At the transition-state theory on RPBE with r2SCAN+rVV10's prefactor level, an isolated Pt adatom at the B-type step (triangular microfacet) on Ir(111) (remark: the same calculation in r2SCAN+rVV10 missed its lab check on barriers) shows a rate constant k(25 °C) per path for terrace hops of 4e+07 s⁻¹, a rate constant k(100 °C) per path for terrace hops of 3.4e+08 s⁻¹, a rate constant k(250 °C) per path for terrace hops of 3.9e+09 s⁻¹ and a rate constant k(400 °C) per path for terrace hops of 1.5e+10 s⁻¹.
At the transition-state theory on r2SCAN+rVV10 level, an isolated Mg adatom at the A step of stepped Os(0001) (square microfacet) (remark: this method missed its lab check on barriers) shows a rate constant k(25 °C) per path for terrace hops of 1.2e+11 s⁻¹.
At the transition-state theory on PBEsol level, a single Co adatom at a close-packed step of Rh(100) (remark: the same calculation in r2SCAN+rVV10 missed its lab check on barriers) shows a rate constant k(25 °C) per path for terrace hops of 0.00080 s⁻¹, a rate constant k(100 °C) per path for terrace hops of 1.1 s⁻¹, a rate constant k(250 °C) per path for terrace hops of 4200 s⁻¹ and a rate constant k(400 °C) per path for terrace hops of 410000 s⁻¹.
At the transition-state theory on r2SCAN+rVV10 level, a single Al adatom at an Mg-substituted B-type step of Al(111), with every second edge atom replaced by Mg (remark: this method missed its lab check on barriers; the added element's arrangement is assumed; only a scale, as the barrier is under 3 kT) shows a rate constant k(100 °C) per path for terrace hops of 1.9e+11 s⁻¹, a rate constant k(250 °C) per path for terrace hops of 3.8e+11 s⁻¹ and a rate constant k(400 °C) per path for terrace hops of 5.7e+11 s⁻¹.
According to transition-state theory on PBEsol with r2SCAN+rVV10's prefactor, a stepped Au(100) surface with a single Sb adatom at a close-packed step (remark: the same calculation in r2SCAN+rVV10 missed its lab check on barriers) has a rate constant k(25 °C) per path for terrace hops of 0.00024 s⁻¹, a rate constant k(100 °C) per path for terrace hops of 0.39 s⁻¹, a rate constant k(250 °C) per path for terrace hops of 1800 s⁻¹ and a rate constant k(400 °C) per path for terrace hops of 190000 s⁻¹.
According to transition-state theory on RPBE with PBEsol's prefactor, a single Ru adatom at an A step (with a square microfacet) of Hf(0001) (remark: the same calculation in r2SCAN+rVV10 missed its lab check on barriers; the slab's magnetism may be an artefact) has a rate constant k(25 °C) per path for terrace hops of 1.2e+07 s⁻¹, a rate constant k(100 °C) per path for terrace hops of 1.4e+08 s⁻¹, a rate constant k(250 °C) per path for terrace hops of 2.5e+09 s⁻¹ and a rate constant k(400 °C) per path for terrace hops of 1.2e+10 s⁻¹.
According to transition-state theory on PBEsol, an isolated Al adatom at the A step of stepped Ti(0001) (square microfacet) (remark: the same calculation in r2SCAN+rVV10 missed its lab check on barriers) has a rate constant k(25 °C) per path for terrace hops of 4.9e+10 s⁻¹ and a rate constant k(100 °C) per path for terrace hops of 1.2e+11 s⁻¹.
According to transition-state theory on r2SCAN+rVV10 with PBEsol's prefactor, an isolated Ir adatom at the B-type step (triangular microfacet) on Zr(0001) (remark: this method missed its lab check on barriers; the slab's magnetism may be an artefact) has a rate constant k(25 °C) per path for terrace hops of 1.9e+06 s⁻¹, a rate constant k(100 °C) per path for terrace hops of 3.4e+07 s⁻¹, a rate constant k(250 °C) per path for terrace hops of 8.7e+08 s⁻¹ and a rate constant k(400 °C) per path for terrace hops of 5.3e+09 s⁻¹.
At the transition-state theory on PBEsol level, an isolated Ag adatom at the B-type step (triangular microfacet) on Pd(111) (remark: the same calculation in r2SCAN+rVV10 missed its lab check on barriers; the program warned about an electronic state; only a scale, as the barrier is under 3 kT) shows a rate constant k(100 °C) per path for terrace hops of 1e+11 s⁻¹, a rate constant k(250 °C) per path for terrace hops of 2.1e+11 s⁻¹ and a rate constant k(400 °C) per path for terrace hops of 3.2e+11 s⁻¹.